| crystal | space group | theory | result | observed |
|---|---|---|---|---|
| CsScTeSe | P-3m1 | r2SCANh | computed least direct gap 1.76 eV; computed band gap with spin-orbit coupling 0.93 eV; density 4.92 g/cm³; energy above competing phases 34 meV/atom | - |
| Mg16TeSe12S3 | P63/mmc | DFT-HSE06 | computed least direct gap 3.25 eV | - |
| Mn3Zn2O8 | #186 | DFT-HSE06 | computed least direct gap 3.21 eV; density 5.32 g/cm³; energy above competing phases 16 meV/atom | Mn3Zn2O8 (ordered spinel): density = 5.06 g/cm³ (X-ray density) |
| V3SnPb2SrTlO12 | #2 | DFT-HSE06 | computed least direct gap 3.58 eV; density 5.53 g/cm³; energy above competing phases 33 meV/atom | - |
| Ca3La2Si4B4O20 | P-1 | DFT-HSE06 | computed least direct gap 6.82 eV; density 3.89 g/cm³; energy above competing phases 55 meV/atom | - |
| YCa3LiO5 | #5 | DFT-HSE06 | computed least direct gap 5.50 eV | - |
| Au3Mg4Rb3Sb2O12 | #12 | DFT-HSE06 | computed least direct gap 2.13 eV | - |
| Al5Ga2In5TeS17 | #1 | DFT-HSE06 | computed least direct gap 2.98 eV; computed band gap with spin-orbit coupling 2.89 eV; density 3.48 g/cm³; energy above competing phases 19 meV/atom | - |
| TcO(PO4) | P4/n | DFT-HSE06 | computed least direct gap 2.64 eV | - |
| RaSn2O5 | P-1 | DFT-HSE06 | computed least direct gap 3.67 eV; computed band gap with spin-orbit coupling 3.62 eV; density 6.62 g/cm³; energy above competing phases 19 meV/atom | - |
| SnNi2Hf2Ge | #115 | DFT-HSE06 | computed least direct gap 0.57 eV; computed band gap with spin-orbit coupling 0.50 eV | - |
| La10Cu7O22 | Cmmm | r2SCAN+U+rVV10 | computed least direct gap 1.05 eV | - |
| Be3ZnKAsTe3 | #156 | DFT-r2SCAN | computed least direct gap 1.78 eV; computed band gap with spin-orbit coupling 1.64 eV | - |
| NiPb2F6 | #164 | r2SCAN+U+rVV10 | computed least direct gap 4.48 eV | - |
| TaNS | P213 | DFT-HSE06 | computed least direct gap 3.08 eV; computed band gap with spin-orbit coupling 2.36 eV | - |
| SrO2 | #15 | DFT-HSE06 | computed least direct gap 5.34 eV | - |
| CsZn4Ga5Te3Se9 | P1 | DFT-HSE06 | computed least direct gap 2.60 eV; computed band gap with spin-orbit coupling 2.43 eV | - |
| Al3YGd2Si2O10N2 | #88 | DFT-HSE06 | computed least direct gap 4.61 eV; computed band gap with spin-orbit coupling 4.57 eV | - |
| Mo4Y2O15 | #14 | DFT-HSE06 | computed least direct gap 4.86 eV | - |
| SnCdNa2Te4 | #82 | DFT-HSE06 | computed least direct gap 1.90 eV | - |
| ordered Hg0.25Zn0.75S | #186 | DFT-HSE06 | computed least direct gap 2.45 eV | - |
| Nb2Mo3O14 | Cm | DFT-HSE06 | computed least direct gap 3.61 eV; computed band gap with spin-orbit coupling 3.11 eV | - |
| Al3KSi2F18 | #164 | DFT-HSE06 | computed least direct gap 9.42 eV | - |
| Bi2ThSr | #166 | r2SCAN+rVV10 | computed least direct gap 0.83 eV | - |
| BeCN2 | Pna21 | DFT-HSE06 | computed least direct gap 7.18 eV | - |
| Ca3(AsO4)2 | R-3m | DFT-HSE06 | computed least direct gap 6.14 eV | - |
| SrB4N5H | P21/c | DFT-HSE06 | computed least direct gap 4.01 eV | - |
| InCuSi2As4 | #82 | DFT-HSE06 | computed least direct gap 1.44 eV; computed band gap with spin-orbit coupling 1.31 eV | - |
| In2MgN2 | #194 | DFT-HSE06 | computed least direct gap 1.15 eV | - |
| AlAuCaF10 | #143 | DFT-HSE06 | computed least direct gap 4.39 eV | - |
| Y2Ba2O5 | #62 | DFT-HSE06 | computed least direct gap 4.05 eV | - |
| GaBP2 | #122 | DFT-HSE06 | computed least direct gap 1.76 eV; computed band gap with spin-orbit coupling 1.62 eV | - |